C$_2$NaS$_2$ (C2/m, no. 12) by HSE06 hybrid DFT => calculated electronic band gap 1.94 eV
KScTe$_2$ (P6$_3$/mmc, no. 194) by DFT-LDA => calculated electronic band gap 0.56 eV
ZrTi2S2Se4 (C2/m) by BEEF-vdW => calculated electronic band gap 0.00 eV
Hf$_2$PtV$_3$ (R$\bar{3}$m, no. 166), uniaxially strained by +1.5% along [0001], zero transverse strain by OFR2 => near-Fermi-level density of states (DOS, window half-width ≈ 0.2 eV) 0.798 states/eV per atom, energy relative to the unstrained structure 3.283 meV/atom, uniaxial stress (+ tensile, − compressive) 4.846 GPa
LiAuCl2 (I-42d) by r2SCAN meta-GGA => electron effective mass 0.43 m_e
BeHgS$_2$ (P$\bar{4}$m2, no. 115) by GGA-PBEsol => maximum zone-centre phonon frequency ω$_{max}$ of the modelled cell 530.6 1/cm
OSc$_3$Sn (Pm$\bar{3}$m, no. 221) by RPA@r2SCAN => E$_f$ -1.57 eV/atom
Ca2Cd3Se4Te (Cm), +0.75% uniaxial strain along [100] by optB88-vdW => cell volume per atom 26.2 Å3/atom
CNbTa (P2$_1$/m, no. 11) by r2SCAN meta-GGA => cell volume per atom 14.0 Å3/atom
Cu2PdSn (P4/mmm) by mBEEF (remark: doubtful: it includes the strain energy of another functional's geometry) => energy of mixing ΔE$_{mix}$ (reference states: Pd$_3$Sn and Cu$_3$Sn, both in space group Pm$\bar{3}$m) -43.04 meV/atom
Ca2PdO4 (Cmmm) by GGA-PBEsol => E$_f$ -2.06 eV/atom
AgCuIn$_2$S$_4$ (I$\bar{4}$, no. 82) by GGA-PBEsol => incompressibility 69 GPa
Ga3AlN2As2 (Cm) by AM05 => near-Fermi-level density of states (DOS, window half-width ≈ 0.2 eV) 0.122 states/eV per atom
Br$_3$CsPb (R$\bar{3}$c, no. 167), biaxially strained by -3% in the (0001) plane by HSE06 hybrid DFT => cell parameter a 8.202 Å, unit cell dimension c 21.02 Å, volumetric mass density 4.716 g/cm3, mean nearest-neighbor separation 3.113 Å, shortest Pb–neighbor distance in the first coordination shell 2.982 Å, longest Pb bond length in the first coordination shell 2.982 Å; vs experimental value: unstrained Br3CsPb (orthorhombic, Pnma): density = 4.86 g/cm³
CdNiSe$_4$Sn (I$\bar{4}$, no. 82) by DFT-LDA (remark: not the ground state; doubtful: it includes the strain energy of another functional's geometry) => E$_f$ -0.20 eV/atom
Hg4SeTe3 (I-42m) by HSE06 hybrid DFT => E$_f$ -0.28 eV/atom